When Sr2AuP (Fm-3m) is calculated with GGA-PBEsol, the minimum optical phonon frequency ω_min at the Γ point (imaginary modes negative) is 74.07 cm-1 and the birefringence n_∥ − n_⊥ relative to the optic axis is 0.000.

We ran r²SCAN on ordered Mg0.25Hg0.75Te (Amm2, no. 38) (on the lattice of CdHg3Te4) and found that its minimum optical phonon frequency ω_min at the Γ point (imaginary modes negative) is 16.97 cm-1.